First-principles data

## amorphous HfO2, OH-terminated at 6.7 per nm², recoil ejection of Hf from the surface, kick along the outward normal to the Hf atom, which has 7 Hf-O bonds to the surface and lies 4.27 Å below the highest atom, 1.19 nm² cell at 0 K
r2SCAN molecular dynamics results
remark: not checked against measurements; it passes close to another atom; a learned potential made the glass
minimum recoil energy for the Hf to leave as HfO3: 26.6 eV